Calculated properties

| Compound | Space group | System | Functional | Remark | Result |
|---|---|---|---|---|---|
| reaction Ir(EtCp)(chd)* → Ir(cyclo[CH2CHCHCHCHCH])(EtCp)* + H* on Ir(100) | - | chd: 1,3-cyclohexadiene | RPBE//rev-vdW-DF2 | - | apparent activation energy relative to the gas-phase reactant 0.80 eV |
| HfB2 | P6/mmm | N trapped at a vacancy of Hf, N next to 2 B | r²SCAN | rough, from a coarse k-mesh | trace of the relaxation volume tensor 0.9 Å³ |
| wurtzite AlN | P63mc | Be on Al's site next to Y on Al's site, in its lowest form at each charge | r²SCAN | not checked against measurements | relaxation volume in charge state 0 7.1 Å³; rate of change of formation energy with (001) in-plane biaxial tensile strain at charge 0 -162 meV/%; lowest slope of formation energy vs. tensile strain among defect orientations, uniaxial stress along [100], charge 0 -90 meV/%; rate of change of the formation energy with uniaxial-stress tensile strain along [100], q = 0, highest value over orientations -31 meV/% |
| dissociation of adsorbed CH3CH2I into adsorbed C2H5 and I on Ru(0001) at an EtCp precoverage of 1.9 nm⁻² | - | 1.59 nm² cell | harmonic transition-state theory on optB88-vdW//rev-vdW-DF2 | the same calculation in rev-vdW-DF2 missed its lab check on clean surfaces' barriers; any barrier to entering the layer is left out; further bonds break past the saddle | log10(reaction probability per collision from the gas) at 300 °C, site blocking by the layer ignored 0.0 |
| W diffusion along the Σ13 (431)[-111] symmetric tilt grain boundary in bcc Mo | - | - | r²SCAN | this method missed its lab check | [-111] diffusion activation energy, migration plus any defect formation 2.95 eV; [2-57] diffusion activation energy, migration plus any defect formation 2.95 eV; activation energy difference relative to bulk diffusion, along the easiest direction -1.76 eV; Ea,gb(min) − Ea,bulk + ΔE_seg -1.75 eV |
| amorphous phase of In-Ga-Zn-O with 3:1:1 cation stoichiometry | - | In atom (bonded to 6 O; to 5 O without the defect; 3.15 Å from the defect) at an O vacancy with one H 3.6 Å away (charge -1; as H on metal; the missing O was bonded to 3 In; the metals nearest to the vacant site are Ga at 1.7 Å, In at 1.7 Å, In at 2.3 Å, In at 3.1 Å and In at 3.1 Å) | HSE06 on r²SCAN geometries | such values missed their lab check, which had only other elements; a learned potential made the glass; it may ionize in a larger cell; metals trap two of the electrons, and in HSE06 such forms are almost never as stable as charge +1 | ¹¹⁵In NQCC (C_Q) 316 MHz |
| atomically adsorbed nitrogen on bare α-Al2O3(1-102) | - | coverage 0.82 per nm² | HSE06-D3//r²SCAN+rVV10 | not checked against measurements | ΔE_ads (negative means binding) -0.90 eV; binding energy relative to ½ N2 (negative = more stable than ½ N2) 4.01 eV |
| ZrSiO4 | I41/amd | Al on Si's site next to F on O's site, charge -1, spin 1/2, about Cs symmetry, nucleus: Al with 3 O at 1.70 to 1.71 Å and 1 F at 1.74 Å, part of the defect, 3.86 Å from the atom with the most spin | r²SCAN on HSE06 geometries | - | Voronoi atomic spin population ρ 0.001 electrons |
| cubic MgO | Fm-3m | complex formed by Ga replacing Mg and Ga replacing Mg (Ga_Mg–Ga_Mg), charge +1, spin 1/2, about C2v symmetry, nucleus: O with 1 Ga at 2.03 Å and 5 Mg at 2.12 to 2.20 Å, 3.67 Å from the atom with the most spin, mean of 2 alike | r²SCAN on HSE06 geometries | this charge is never the stable one; in a test radical the isotropic part was over 25% off the all-electron value | isotropic part of the ¹⁷O hyperfine tensor -11.2 MHz; A_dip(¹⁷O) (A∥ = A_iso + 2A_dip) -0.34 MHz |
| OH-terminated α-cristobalite SiO2(101) with 4.9 single Si-OH groups per nm² | - | gain peak (mostly the symmetric C-H stretch of CH3 bonded to N) in the infrared difference spectrum (after less before, reacting groups only, field normal to the surface, 20 cm-1 line width) of the step Mg-O-H* + Hf(NMe2)4 → Mg-O-Hf(NMe2)3* + HNMe2 (earlier: MgCp2 binds at O-H and loses Cp as CpH, then H2O replaces the grafted group's Cp with OH, releasing CpH), 1.6 nm² cell | r²SCAN+rVV10 | such values missed their lab check in r2SCAN+rVV10; other bonds also changed, which the equation doesn't show; the product may have lower forms | harmonic normal-mode frequency 2936 cm⁻¹ |
| a-Ga-Zn-O (cation ratio Ga:Zn = 1:2) | - | Ga atom (bonded to 4 O; 3.43 Å from the defect) at an O vacancy (charge 0; the missing O was bonded to 4 Zn; nearest metals Zn at 1.7 Å, Zn at 1.8 Å, Zn at 2.0 Å, Zn at 3.1 Å and Zn at 3.3 Å) | LAK on r²SCAN geometries | such values missed their lab check; a learned potential made the glass | ⁷¹Ga C_Q -12.8 MHz |
| the aqueous cleavage of the Si-O bond of SiF3-OSi(OH)3 (a cluster model of SiO2) by OH⁻ | - | 6 further explicit waters, etchant at 1 mol/L, associative path | r²SCAN-D4/SMD//B3LYP-D4 | this method missed its lab check; no saddle was found, so a constrained structure stands in for it; in ωB97M-V/SMD it lies below a neighboring minimum, so is no barrier from that side | free energy of the sixth transition state (Si-O bond breaking) relative to the isolated reactants at 25 °C -44.7 kJ/mol |